Calculated properties

Within HISS, an O vacancy in amorphous InGaZnO4 of low density (4.75 g/cm³) (168-atom sample no. 2) (remark: a learned potential made the glass; not checked against measurements) is found to have a trap depth below E<sub>C</sub> of the (+2/0) level, with the energetically preferred site taken for each charge of 0.38 eV.